Simulation summary

| Crystal | System | Method | Remark | Result |
|---|---|---|---|---|
| on Ru(101̄5), the step Ru(cyclo-CCHCHCHCH)(a) → Ru(a) + cyclo-CCHCHCHCH(a) | - | harmonic transition-state theory on optB88-vdW//rev-vdW-DF2 | the same calculation in rev-vdW-DF2 missed its lab check on barriers; an adsorbate's ring lies on the surface, and has nearly left its metal | log10 of the forward rate constant in s⁻¹ (200 °C) 3.5; log10 of the forward rate constant in s⁻¹ (300 °C) 5.1; log10 of the forward rate constant in s⁻¹ (400 °C) 6.3 |
| the reaction acac* + O* → CH3C(O)CHC(CH2)O* + OH* on Rh(100) | acac: acetylacetonate | harmonic transition-state theory on RPBE//rev-vdW-DF2 | - | log10 of the forward rate constant in s⁻¹ (200 °C, per site at unit coverages) 3.4; log10 of the forward rate constant in s⁻¹ (300 °C, per site at unit coverages) 4.9; log10 of the forward rate constant in s⁻¹ (400 °C, per site at unit coverages) 6.0; log10 of the backward rate constant in s⁻¹ (300 °C, per site at unit coverages) 4.6 |
| Ir(cyclo[CH₂CHCHCHCHCH])(methylcyclopentadienyl)* → Ir(methylcyclopentadienyl)* + cyclo[CH₂CHCHCHCHCH]* on the Ir(100) surface | - | harmonic transition-state theory on rev-vdW-DF2 | this method missed its lab check on barriers; a bond is so stretched that an adsorbate may be little more than its pieces; an adsorbate's ring lies on the surface, and has nearly left its metal; the barrier may be too low, as DFT didn't follow the whole path | log10 of the forward rate constant in s⁻¹ (200 °C) 8.2; log10 of the forward rate constant in s⁻¹ (300 °C) 9.0; log10 of the forward rate constant in s⁻¹ (400 °C) 9.5 |